Calculated properties

| Crystal | Case | Functional | Remark | r_void (largest void, to the closest nucleus) at 21% applied strain [Å] | Greatest lateral slip between neighboring atoms at 21% applied strain [Å] |
|---|---|---|---|---|---|
| interstitial O at the Σ5 (310)[001] symmetric tilt grain boundary in bcc Mo | boundary decorated with one O atom per 0.31 nm², elongated along its normal at 0 K with the cross-section held fixed, bicrystal cell of 52 sites, smallest width 5.2 Å, interboundary distance 13 Å, strain computed from the undecorated bicrystal's length | r2SCAN meta-GGA | not fully relaxed | 3.0 | 3.6 |